First-principles data

tetragonal Cu4Te2SeS (#121) / DFT (r2SCAN) / colour CIELAB (L*) 87 / colour CIELAB (a*) -5 / colour CIELAB (b*) 72 / colour CIELAB (C*) 72
rhombohedral MgHfZr2 intermetallic (#166) / DFT (r2SCAN) / colour CIELAB (L*) 81 / colour CIELAB (a*) -3 / colour CIELAB (b*) 1 / colour CIELAB (C*) 3
orthorhombic PdAu5Zn6 intermetallic (#65) / DFT (r2SCAN) / colour CIELAB (L*) 86 / colour CIELAB (a*) 10 / colour CIELAB (b*) 13 / colour CIELAB (C*) 17
tetragonal ErCoGa5 intermetallic (#123) / DFT (r2SCAN) / colour CIELAB (L*) 78 / colour CIELAB (a*) 0.00 / colour CIELAB (b*) -8 / colour CIELAB (C*) 8
hexagonal LaCo3Ni2 intermetallic (#191) / DFT (r2SCAN) / colour CIELAB (L*) 80 / colour CIELAB (a*) 4 / colour CIELAB (b*) 0.00 / colour CIELAB (C*) 4
tetragonal ScZrPdIn intermetallic (#99) / DFT (r2SCAN) / colour CIELAB (L*) 77 / colour CIELAB (a*) -1 / colour CIELAB (b*) 7 / colour CIELAB (C*) 7
tetragonal yttrium ruthenium gallium boride YRu2Ga2B (#123) / DFT (r2SCAN) / colour CIELAB (L*) 71 / colour CIELAB (a*) 2 / colour CIELAB (b*) 5 / colour CIELAB (C*) 5
Sr3Pt7Au2 (R-3m) / DFT (r2SCAN) / colour CIELAB (L*) 81 / colour CIELAB (a*) 1 / colour CIELAB (b*) 6 / colour CIELAB (C*) 6
BaSrAuGe3 (Fmmm) / DFT (r2SCAN) / colour CIELAB (L*) 72 / colour CIELAB (a*) -1 / colour CIELAB (b*) 1 / colour CIELAB (C*) 1
tetragonal strontium nickel gold antimonide Sr2Ni3AuSb4 (#115) / DFT (r2SCAN) / colour CIELAB (L*) 68 / colour CIELAB (a*) 4 / colour CIELAB (b*) 1 / colour CIELAB (C*) 4
Nb4Zn2C (Fd-3m) / DFT (r2SCAN) / colour CIELAB (L*) 79 / colour CIELAB (a*) 3 / colour CIELAB (b*) 1 / colour CIELAB (C*) 3
rhombohedral Mn2Pd4GaSn intermetallic (#166) / DFT (r2SCAN) / colour CIELAB (L*) 72 / colour CIELAB (a*) 9 / colour CIELAB (b*) 9 / colour CIELAB (C*) 13
orthorhombic strontium silver aluminum silicide SrAg2AlSi (#44) / DFT (r2SCAN) / colour CIELAB (L*) 73 / colour CIELAB (a*) 5 / colour CIELAB (b*) -9 / colour CIELAB (C*) 10
Ti5NiZn4 (P4/mmm) / DFT (r2SCAN) / colour CIELAB (L*) 76 / colour CIELAB (a*) 1 / colour CIELAB (b*) -2 / colour CIELAB (C*) 2
orthorhombic YbNiIn2 intermetallic (#63) / DFT (r2SCAN) / colour CIELAB (L*) 78 / colour CIELAB (a*) -3 / colour CIELAB (b*) 1 / colour CIELAB (C*) 3
CaLaAu2Zn2 (P-3m1) / DFT (r2SCAN) / colour CIELAB (L*) 80 / colour CIELAB (a*) 4 / colour CIELAB (b*) 1 / colour CIELAB (C*) 4